DFT-r2SCAN run on hexagonal BaPd in P6₃/mmc finished: Ba 5p orbital occupancy per atom = 6.0, Ba 5p-band center vs. EF (occupied states) = -14.08 eV, Pd 4d orbital occupancy per atom = 9.6, Pd 4d-band center vs. EF (occupied states) = -2.76 eV
DFT-r2SCAN run on hexagonal KZnBe₃F₉ in P6̄c2 finished: abs(CQ) for Zn = 0.091 MHz, maximum zinc nuclear quadrupole resonance (NQR) frequency = 0.027 MHz, electric field gradient (EFG) Vzz at beryllium nuclei = 0.21 ×10²¹ V/m², Be quadrupolar asymmetry parameter ηQ = 0.73, abs(CQ) for Be = 0.269 MHz, maximum beryllium nuclear quadrupole resonance (NQR) frequency = 0.146 MHz
r²SCAN+rVV10 run on monoclinic CsRb(NH₂)₂ in Pm finished: electron m* at 16° relative to the a axis = 0.37 m_0, conduction-band effective mass at 16° from the normal to the (001) plane = 0.41 m_0, electron m* (∥ b) = 0.46 m_0
r²SCAN+rVV10 run on orthorhombic Ge₄Te₉ in Pca2₁ finished: conduction-band effective mass = 0.80 m_0